DFT results

TaCo5Al4 in P4/mmm by r2SCAN → density of states within about 0.2 eV of the Fermi energy 0.348 states/eV per atom